Q: What does LDA give for a neutral Ga self-interstitial in AsBGaSb in R3m (28-atom cell, from the pure elements)?
A: The defect formation enthalpy ΔH_f is 3.19 eV.

Task: estimate the SevenNet-l3i5 (machine-learned potential) result for a neutral Pd vacancy in FePd in R-3m (32-atom cell, Fe-rich).
Answer: defect formation enthalpy ΔH_f 1.41 eV

Task: estimate the PET-OMAD-S+D3(BJ) (machine-learned potential) result for neutral Cd on the Mg site in ordered Mg0.25Cd0.5Zn0.25Te in P1 (32-atom cell, from the pure elements).
Answer: defect formation enthalpy ΔH_f 0.93 eV

Q: What does PET-OMat-S (machine-learned potential) give for a neutral Sc vacancy in ScGaO3 in R3c (40-atom cell, from the pure elements)?
A: The defect formation enthalpy ΔH_f is 12.99 eV.

Q: What does PBE give for neutral Al on the W site in Al5W in P6_322 (36-atom cell, Al-rich)?
A: The defect formation enthalpy ΔH_f is 1.16 eV.

Q: What does LDA give for a neutral vacant Si site in Ge3Si2Sn in I-4m2 (under +1% of biaxial strain in the (001) plane, 54-atom cell, from the pure elements) (remark: doubtful)?
A: The defect formation enthalpy ΔH_f is 1.97 eV.

Task: estimate the r2SCAN result for a neutral vacant Nb site in C3NbTaTi in Cm (under +0.75% of biaxial strain in the (10-10) plane, 24-atom cell, from the pure elements).
Answer: defect formation enthalpy ΔH_f 5.37 eV

Q: What does rev-vdW-DF2 give for neutral Si on the Ge site (site 5 of 6) in Ge5Si in R3 (24-atom cell, Ge-rich) (remark: doubtful: it includes the strain energy of another functional's geometry)?
A: The defect formation enthalpy ΔH_f is -0.15 eV.

Task: estimate the PBEsol result for a neutral vacant Zn site (site 4 of 6) in S5SeZn6 in P3m1 (36-atom cell, from the pure elements) (remark: doubtful: it includes the strain energy of another functional's geometry).
Answer: defect formation enthalpy ΔH_f 4.23 eV

Q: What does r2SCAN give for neutral B in an interstitial position in MoNbSi6W in Fmm2 (27-atom cell, from the pure elements)?
A: The defect formation enthalpy ΔH_f is 0.89 eV.

Task: estimate the PW91 result for a neutral vacant Al site (site 6 of 6) in Al6AsP2Sb3 in Pmm2 (48-atom cell, from the pure elements) (remark: doubtful: it includes the strain energy of another functional's geometry).
Answer: defect formation enthalpy ΔH_f 2.85 eV

Task: estimate the PBEsol result for a neutral Cu interstitial in ZnGeCSe in I212121 (32-atom cell, from the pure elements).
Answer: defect formation enthalpy ΔH_f 1.78 eV

Q: What does PBEsol give for a neutral Co-on-Nb antisite in TaNbCo4 in F-43m (24-atom cell, from the pure elements)?
A: The defect formation enthalpy ΔH_f is 0.71 eV.

Q: What does MACE-MPA-0 (machine-learned potential) give for a neutral vacant O site (next to 1 Cd and 2 Sn) in cadmium metastannate in C2/m (30-atom cell, from the pure elements)?
A: The defect formation enthalpy ΔH_f is 3.79 eV.

Q: What does MACE-MPA-0 (machine-learned potential) give for neutral Mo on the W site (site 1 of 3) in ordered W0.75Mo0.25Ge0.25Si1.75 in Cm (36-atom cell, from the pure elements)?
A: The defect formation enthalpy ΔH_f is -0.43 eV.

Task: estimate the WC result for a neutral P vacancy in In3GaPSb3 in Amm2 (32-atom cell, from the pure elements) (remark: doubtful: it includes the strain energy of another functional's geometry).
Answer: defect formation enthalpy ΔH_f 2.21 eV

Task: estimate the PBE result for a neutral S vacancy (site 2 of 2) in InGa2AlS6 in R3 (30-atom cell, from the pure elements) (remark: doubtful: it includes the strain energy of another functional's geometry).
Answer: defect formation enthalpy ΔH_f 1.80 eV

Task: estimate the PET-OMAD-S (machine-learned potential) result for a neutral vacant Ge site (site 2 of 6) in CGe6Si5 in P3m1 (36-atom cell, from the pure elements).
Answer: defect formation enthalpy ΔH_f 1.98 eV

Q: What does PET-OMat-S (machine-learned potential) give for a neutral Al vacancy in ThAl4C4 in I4/m (27-atom cell, from the pure elements)?
A: The defect formation enthalpy ΔH_f is 5.44 eV.

Task: estimate the MACE-MPA-0 (machine-learned potential) result for neutral Ta on the Hf site in C2HfTa in R-3m (28-atom cell, from the pure elements).
Answer: defect formation enthalpy ΔH_f 0.90 eV

Q: What does PBE give for neutral Fe on the Hf site in cubic Laves phase Fe2Hf (24-atom cell, Hf-rich)?
A: The defect formation enthalpy ΔH_f is 1.74 eV.

Task: estimate the PBE result for neutral Pd on the Pt site in PdPtTe4 in P2_1/c (24-atom cell, from the pure elements) (remark: doubtful: it includes the strain energy of another functional's geometry).
Answer: defect formation enthalpy ΔH_f -0.23 eV

Task: estimate the PBEsol result for neutral Li in an interstitial position in ordered Hf0.5Zr0.5O2 in Pc (24-atom cell, from the pure elements) (remark: doubtful: it includes the strain energy of another functional's geometry).
Answer: defect formation enthalpy ΔH_f 0.89 eV

Q: What does SCAN give for neutral Li on the Ga site in Ga2Li3 in R-3m (35-atom cell, Ga-rich) (remark: doubtful: it includes the strain energy of another functional's geometry)?
A: The defect formation enthalpy ΔH_f is 1.46 eV.